MnMo2B2 (space group P4/mbm)
functional: r2SCAN
4d orbital population per Mo atom (occupied states): 5.2
centre of gravity of the occupied Mo 4d states with respect to the Fermi energy: -3.46 eV
3d orbital population per Mn atom (occupied states): 5.6
centre of gravity of the occupied Mn 3d states with respect to the Fermi energy: -2.72 eV
2p orbital population per B atom (occupied states): 2.5
centre of gravity of the occupied B 2p states with respect to the Fermi energy: -4.62 eV

Rb2ThB2O6 (space group R-3m)
functional: r2SCAN
2p orbital population per B atom (occupied states): 1.0
band center ε_2p − E_VBM of occupied B states: -4.09 eV
2p orbital population per O atom (occupied states): 4.9
band center ε_2p − E_VBM of occupied O states: -2.49 eV

TiCaSb (space group P4/nmm)
functional: r2SCAN
3d orbital population per Ti atom (occupied states): 3.0
centre of gravity of the occupied Ti 3d states with respect to the Fermi energy: -1.14 eV
5s orbital population per Sb atom (occupied states): 1.7
centre of gravity of the occupied Sb 5s states with respect to the Fermi energy: -9.92 eV
5p orbital population per Sb atom (occupied states): 4.5
centre of gravity of the occupied Sb 5p states with respect to the Fermi energy: -3.13 eV

ScNi6Ga6 (space group Immm)
functional: r2SCAN
4p orbital population per Ga atom (occupied states): 2.3
centre of gravity of the occupied Ga 4p states with respect to the Fermi energy: -4.01 eV

Au3NiLa2 (space group Pmm2)
functional: r2SCAN
5d orbital population per La atom (occupied states): 2.2
centre of gravity of the occupied La 5d states with respect to the Fermi energy: -2.72 eV
4f orbital population per La atom (occupied states): 0.2
centre of gravity of the occupied La 4f states with respect to the Fermi energy: -2.26 eV
3d orbital population per Ni atom (occupied states): 8.9
centre of gravity of the occupied Ni 3d states with respect to the Fermi energy: -1.36 eV

CsCrP2O8 (space group C2/m)
functional: r²SCAN+U
5p orbital population per Cs atom (occupied states): 6.0
centre of gravity of the occupied Cs 5p states with respect to the Fermi energy: -5.42 eV
3d orbital population per Cr atom (occupied states): 3.9
centre of gravity of the occupied Cr 3d states with respect to the Fermi energy: -3.63 eV
3p orbital population per P atom (occupied states): 1.0
centre of gravity of the occupied P 3p states with respect to the Fermi energy: -5.07 eV

rock-salt YTe
functional: r²SCAN+rVV10
4d orbital population per Y atom (occupied states): 2.3
5s orbital population per Te atom (occupied states): 1.6
centre of gravity of the occupied Te 5s states with respect to the Fermi energy: -13.04 eV
5p orbital population per Te atom (occupied states): 4.5
centre of gravity of the occupied Te 5p states with respect to the Fermi energy: -4.73 eV

CuTi3O (space group Cmcm)
functional: r2SCAN
3d orbital population per Ti atom (occupied states): 2.9
centre of gravity of the occupied Ti 3d states with respect to the Fermi energy: -1.78 eV
3d orbital population per Cu atom (occupied states): 9.6
centre of gravity of the occupied Cu 3d states with respect to the Fermi energy: -3.73 eV
2p orbital population per O atom (occupied states): 4.9
centre of gravity of the occupied O 2p states with respect to the Fermi energy: -7.80 eV

BeI2O6 (space group C2/c)
functional: r²SCAN+rVV10
5p orbital population per I atom (occupied states): 2.3
band center ε_5p − E_VBM of occupied I states: -5.00 eV
2p orbital population per O atom (occupied states): 4.9
band center ε_2p − E_VBM of occupied O states: -2.31 eV

GaLa3Te6 (space group Cmc21)
functional: r²SCAN+rVV10
5s orbital population per Te atom (occupied states): 1.7
band center ε_5s − E_VBM of occupied Te states: -10.30 eV
5p orbital population per Te atom (occupied states): 4.5
band center ε_5p − E_VBM of occupied Te states: -1.83 eV

ThCr2Si2-type Ni2PrAs2
functional: r2SCAN
4p orbital population per As atom (occupied states): 3.7
centre of gravity of the occupied As 4p states with respect to the Fermi energy: -4.57 eV

CuPt3Mn (space group Cmcm)
functional: r2SCAN
3d orbital population per Mn atom (occupied states): 5.5
centre of gravity of the occupied Mn 3d states with respect to the Fermi energy: -2.94 eV
5d orbital population per Pt atom (occupied states): 9.1
centre of gravity of the occupied Pt 5d states with respect to the Fermi energy: -3.27 eV
3d orbital population per Cu atom (occupied states): 9.7
centre of gravity of the occupied Cu 3d states with respect to the Fermi energy: -2.47 eV

MnLiRbTe2 (space group I-4m2)
functional: r²SCAN+rVV10
5p orbital population per Te atom (occupied states): 5.1
band center ε_5p − E_VBM of occupied Te states: -1.85 eV

BaNi2In8O15 (space group Cmc21)
functional: r²SCAN+U
5p orbital population per Ba atom (occupied states): 5.9
band center ε_5p − E_VBM of occupied Ba states: -11.08 eV
3d orbital population per Ni atom (occupied states): 8.2
band center ε_3d − E_VBM of occupied Ni states: -2.42 eV
5s orbital population per In atom (occupied states): 0.6
band center ε_5s − E_VBM of occupied In states: -4.82 eV

Cu3Mn3Te2O16 (space group Cm)
functional: r²SCAN+U
5p orbital population per Te atom (occupied states): 1.2
centre of gravity of the occupied Te 5p states with respect to the Fermi energy: -6.44 eV
2p orbital population per O atom (occupied states): 4.9
centre of gravity of the occupied O 2p states with respect to the Fermi energy: -3.63 eV

Ag2Cu9Y (space group R-3m)
functional: r2SCAN
4d orbital population per Y atom (occupied states): 2.3
centre of gravity of the occupied Y 4d states with respect to the Fermi energy: -2.96 eV
3d orbital population per Cu atom (occupied states): 9.8
centre of gravity of the occupied Cu 3d states with respect to the Fermi energy: -3.06 eV
4d orbital population per Ag atom (occupied states): 9.9
centre of gravity of the occupied Ag 4d states with respect to the Fermi energy: -4.85 eV